{"formula": "MgSiAsP", "sg": "I2_12_12_1, No. 24", "xc": "r2SCAN+rVV10", "electron effective mass [m_e]": 0.36}
{"formula": "KBaBiWO6", "sg": "F-43m, No. 216", "xc": "r²SCAN", "net magnetic moment μ [μ_B/atom]": 0.00}
{"formula": "NbNiGe", "sg": "Pnma, No. 62", "case": "(210) facet, spin-restricted", "xc": "r²SCAN", "E_surf [J/m²]": 1.97}
{"formula": "BaSrNi2O6", "sg": "P-6m2, No. 187", "case": "spin-restricted", "xc": "r²SCAN", "heat of formation [eV atom⁻¹]": -1.93}